HISS run on AlNa3As2 in #72, neutral Vac_As center, 48-site supercell finished: calculated energy gap between occupied and unoccupied states = 0.732 eV, M_tot per cell = 1 μ_B, maximum local spin moment = 0.059 μ_B
HSE06 hybrid DFT run on PbLaSbO6 in #149, neutral Cu_i center, 27-site supercell finished: calculated energy gap between occupied and unoccupied states = 0.000 eV
DD-RSH-CAM run on HfSnO4 in Pmmm, neutral Sn vacancy (site 2 of 2), 24-atom cell finished: calculated energy gap between occupied and unoccupied states = 0.772 eV, M_tot per cell = 4 μ_B, maximum local spin moment = 0.706 μ_B
r²SCAN+SOC run on In2Ga3AlSb6 in Pm, neutral Ga vacancy (site 2 of 3), 24-atom cell finished: calculated energy gap between occupied and unoccupied states = 0.000 eV
HSE06 hybrid DFT run on chalcopyrite silver selenogallate, Re_Ag center, Re doping level: 12.5% finished: calculated energy gap between occupied and unoccupied states = 0.000 eV
DFT-LDA run on gallium(III) antimonide-I, Rh_Ga center, 1 in every 16 substituted (remark: doubtful: the moment doesn't fit the electron count, so bands are partly filled on this k-mesh) finished: calculated energy gap between occupied and unoccupied states = 0.000 eV
WC run on AlSc4Y3N8 in #3 finished: calculated energy gap between occupied and unoccupied states = 0.147 eV
M11 run on OsBaTeO6 in #149 finished: calculated energy gap between occupied and unoccupied states = 6.924 eV, maximum local spin moment = 1.670 μ_B
HSE06 hybrid DFT run on tantalum(IV) telluride, substitutional vanadium on the Ta site in a sheet, 1 in every 12 substituted finished: calculated energy gap between occupied and unoccupied states = 0.179 eV, M_tot per cell = 11.95 μ_B, maximum local spin moment = 2.207 μ_B
r²SCAN+D3(BJ) run on In4N3P in Pm finished: calculated energy gap between occupied and unoccupied states = 0.000 eV
DFT (PBEsol) run on U3Sb4 in #220, Ta_U center, 1 in every 12 substituted (remark: doubtful: the moment doesn't fit the electron count, so bands are partly filled on this k-mesh) finished: calculated energy gap between occupied and unoccupied states = 0.000 eV
HSE06 hybrid DFT run on PbGe2Br6 in #166, neutral Vac_Br center (site 1 of 3), 36-site supercell finished: calculated energy gap between occupied and unoccupied states = 0.476 eV, M_tot per cell = 1 μ_B, maximum local spin moment = 0.134 μ_B
HSE06 hybrid DFT run on AlB2N3 in P63mc, In substituting for Al, 25% In finished: calculated energy gap between occupied and unoccupied states = 0.849 eV
HSE06 hybrid DFT run on RuGaF6 in R-3 finished: calculated energy gap between occupied and unoccupied states = 2.800 eV, maximum local spin moment = 0.749 μ_B
HLE16 run on Ge3PO4F3 in #1, neutral F_i center, 33-site supercell finished: calculated energy gap between occupied and unoccupied states = 1.947 eV
rev-vdW-DF2 run on Ta5Nb2N7 in P-6m2, V substituting for Nb, 25% V finished: calculated energy gap between occupied and unoccupied states = 0.000 eV
r²SCAN+rVV10 run on MnZn2PN4 in #42, Ge_P center, 1 in every 4 substituted finished: calculated energy gap between occupied and unoccupied states = 0.000 eV
DFT-LDA run on CdSbP in #5, Te_Sb center, 1 in every 8 substituted finished: calculated energy gap between occupied and unoccupied states = 0.000 eV
r²SCAN+D3(BJ)-ATM run on Al3In3P2Sb4 in #1, neutral Vac_P center (next to 2 Al and 2 In), 24-site supercell finished: calculated energy gap between occupied and unoccupied states = 0.000 eV
r2SCAN meta-GGA run on VIn2ZnO6 in #1, F_O center (site 3 of 6), 1 in every 18 substituted finished: calculated energy gap between occupied and unoccupied states = 0.389 eV
DFT (PBEsol) run on Hg4S3Se in #156, Sb_Se center (site 2 of 2), 1 in every 6 substituted (remark: doubtful: the moment doesn't fit the electron count, so bands are partly filled on this k-mesh) finished: calculated energy gap between occupied and unoccupied states = 0.000 eV
LAK run on MoW3S5Te3 in #156, Nb_W center (site 1 of 3), 1 in every 9 substituted finished: calculated energy gap between occupied and unoccupied states = 0.000 eV
HSE06 hybrid DFT run on Ga5In3As8 in #160, neutral Vac_As center (site 3 of 8), 48-site supercell finished: calculated energy gap between occupied and unoccupied states = 0.000 eV
DD-r²SCANH run on α-cristobalite germanium(IV) oxide in #92, Sc_Ge center, 1 in every 8 substituted finished: calculated energy gap between occupied and unoccupied states = 4.105 eV, M_tot per cell = 1 μ_B, maximum local spin moment = 0.464 μ_B
DD-RSH-CAM run on strontium oxyorthosilicate in #130, In_Sr center (6-fold site), 1 in every 12 substituted finished: calculated energy gap between occupied and unoccupied states = 2.817 eV, M_tot per cell = 1 μ_B, maximum local spin moment = 0.186 μ_B
TASK run on chalcopyrite CuAlSe2 in I-42d, In substituting for Cu, 25% In finished: calculated energy gap between occupied and unoccupied states = 0.569 eV
r²SCAN+D3(BJ) run on Ga6P4AsSb in #156, Ge_P center (site 4 of 4), 1 in every 16 substituted finished: calculated energy gap between occupied and unoccupied states = 0.000 eV
HSE06+D3(BJ) run on W2SSe2Te in P3m1, neutral Se-on-W antisite (next to 3 S and 3 Se), 24-atom cell (remark: doubtful: the k-points may have missed a band edge, or a crossing of bands) finished: calculated energy gap between occupied and unoccupied states = 0.571 eV
BEEF-vdW run on Zr3MgO in #221, neutral Zr_Mg center, 35-site supercell finished: calculated energy gap between occupied and unoccupied states = 0.000 eV
DFT (PBEsol) run on Zn3Hg3Se4Te2 in #8 finished: calculated energy gap between occupied and unoccupied states = 0.000 eV
HSE06 hybrid DFT run on PrC3O6H3 in #160, neutral Vac_O center (2-fold site), 26-site supercell finished: calculated energy gap between occupied and unoccupied states = 3.019 eV, M_tot per cell = 4 μ_B, maximum local spin moment = 1.903 μ_B
HSE06 hybrid DFT run on SnZnCu2SSe3 in #1, Cl_S center, 1 in every 4 substituted finished: calculated energy gap between occupied and unoccupied states = 0.000 eV